Calculated properties

Within RPBE, silicon dangling bond with two Si neighbors and one O neighbor, near the interface of a HfO2/SiO2 bilayer on Si(001) (0.5 Å into the Si from interface 4, the lower (001) face of Si against SiO2, total charge 0, reaction: Si• + H2 → Si-H + H) (remark: one path at one site in one model; the same calculation in HSE06 missed its lab check) is found to have a ΔE_rxn (separated reactants → separated products) of 1.09 eV.
Within rev-vdW-DF2 on r2SCAN+rVV10 geometries, the reaction Si-Si + CH3OH → Si-OCH3 + H-Si of one molecule with one Si-Si bond in hydrogenated amorphous silicon carbide (SiC:H) with 42% H (modelled as Si40C44H60) (at one 2.47 Å bond picked as typical, with the attacked Si bonded to 3 C and 1 Si, and the leaving Si to 3 C and 1 Si at angles of 94°, 119° and 126° to the bond) (remark: the same calculation in r2SCAN+rVV10 missed its lab check on reaction energies; the glass is a bond-switching model) is found to have a reaction energy ΔE referenced to the isolated molecule and the bare glass, negative if favorable of 0.95 eV.
Within HSE06-D3(BJ)//r2SCAN+rVV10, the reaction Y(NMe2)* + F* + HNMe2(g) → Y(NMe2)2* + HF(g) at a top Y atom (originally bonded to 3 O and 3 F) on fluorinated (111) facet of bixbyite Y2O3 carrying 3.1 F per square nanometre (1.94 nm² cell) (remark: not checked against measurements; a state may be metastable) is found to have a reaction energy of ligand uptake of 1.95 eV.
Within TASK on r2SCAN geometries, InGaZnO4 (space group R3m) doped with 1.4×10²¹ cm⁻³ Pb on 11.1% of the Zn sites (crystal with Ga and Zn in separate layers, periodic array of neutral dopants, at the undoped r2SCAN lattice, no spin-orbit coupling) (remark: not checked against measurements; the conduction band edge is ill-defined) is found to have a doping-induced energy shift of the bottom level of the split CB edge manifold of -1.677 eV, a spectral weight of the lowest level of the split conduction band edge of 27 %, a change in energy on doping of the second-lowest level arising from the conduction band edge splitting of 0.406 eV and a spectral weight of the second-lowest level formed by splitting of the conduction band edge E_c of 72 %.
Within r2SCAN+rVV10, Sb-doped wurtzite AlN with Sb on 4.17% of cation sites (stress-free, one quasi-random Al46Sb2N48 cell, lowest unconstrained path found for polarization reversal in 48 formula units) (remark: not checked against measurements; may not be the barrier out of the starting state; the saddle is unconfirmed) is found to have a polarisation switching barrier of 87.2 meV per formula unit.
Within transition-state theory on rev-vdW-DF2//r2SCAN+rVV10, the reaction F* + BF2* → BF3 (ligand's removal by a reducing agent's fragment; following BF3 → BF2* + F*; the grafted B is bonded to two Co of the surface) on bare Co(0001) (0.84 nm² cell) (remark: not checked against measurements) is found to have a log10 k (k in s⁻¹) at 100 °C of 7.3, a log10 k (k in s⁻¹) at 200 °C of 8.5, a log10 k (k in s⁻¹) at 300 °C of 9.2 and a log10 k (k in s⁻¹) at 400 °C of 9.7.
Within r2SCAN+rVV10, a surface Ta atom (bonded to 10 Ta, and to N of the adsorbate; 0.3 Å above the adsorbate-free surface's top heavy atom; one of 4 alike) beside the adsorbed product of the step Hf(NMe2)4 → Hf(NMe2)3* + NMe2* on clean Ta(110) surface (coverage 0.81 per nm²) (remark: the product may have lower forms) is found to have a shortest Ta–Ta bond length of 2.84 Å, a maximum Ta–Ta bond length of 3.45 Å and a distance from surface Ta to the bonded N atom of the adsorbate of 2.30 Å.
Within HSE06 on r2SCAN geometries, an In atom (bonded to 6 O at 2.09 to 2.29 Å) in amorphous oxide of In and Ga in the atomic ratio 1:1 (defect-free, quenched sample 8) (remark: such values missed their lab check, which had only other elements; a learned potential made the glass) is found to have a ¹¹⁵In NMR quadrupolar coupling parameter C_Q of -143 MHz.